## Ca₂₃Zr₄VO₃₂ (Cmmm)
r²SCAN0 results
E_form: -3.33 eV atom⁻¹